Computed values

With LAK on r²SCAN geometries, we obtain for an O atom (bonded to 2 Ga and 1 Zn at 1.84 to 2.03 Å) in amorphous gallium-zinc oxide (5:1 Ga:Zn) (quenched sample no. 7, free of defects) (remark: such values missed their lab check; a learned potential made the glass) an oxygen-17 quadrupolar coupling C_Q of -5.22 MHz.
Calculations on an O atom (bonded to 2 Ga and 2 Zn; 3.93 Å from the defect) at interstitial H (charge -1; as H on metal; nearest metals Zn at 1.6 Å, Zn at 1.8 Å, Ga at 3.1 Å, Ga at 3.2 Å and Zn at 3.3 Å) in amorphous Ga-Zn oxide (Ga:Zn = 1:1) with r2SCAN (remark: such values missed their lab check; a learned potential made the glass; usually not the lowest form at this charge) yield an oxygen-17 quadrupolar coupling C_Q of 3.31 MHz and an EFG asymmetry parameter η of 0.27.
With r2SCAN, we obtain for an O atom (bonded to 2 Ga and 1 Zn; 2.64 Å from the defect) at an O vacancy holding one H (charge +1; as H on metal; the missing O was bonded to 1 Ga and 3 Zn; nearest metals Ga at 1.8 Å, Zn at 2.1 Å, Zn at 2.4 Å, Zn at 2.5 Å and In at 3.2 Å) in amorphous In-Ga-Zn oxide (In:Ga:Zn = 3:2:1) (remark: such values missed their lab check; a learned potential made the glass) an oxygen-17 quadrupolar coupling C_Q of 5.29 MHz and an EFG asymmetry parameter η of 0.71.
With LAK on r²SCAN geometries, we obtain for an O atom (bonded to 3 In and 1 Ga at 1.89 to 2.36 Å) in amorphous indium-gallium oxide (1:2 In:Ga) (quenched sample no. 4, free of defects) (remark: such values missed their lab check; a learned potential made the glass; the sign means little, as η is near 1) an oxygen-17 quadrupolar coupling C_Q of 2.79 MHz.